Calculated properties

- solute Sb in host Cu (T = 250 °C, −0.5 GPa applied): PBEsol energies in the five-frequency model (remark: positive pressure is hydrostatic tension) E_a for solute diffusion 1.75 eV
- solute Tl in host Cu (T = 430 °C, +1.5 GPa applied): PBEsol energies in the five-frequency model (remark: positive pressure is hydrostatic tension) E_a for solute diffusion 1.71 eV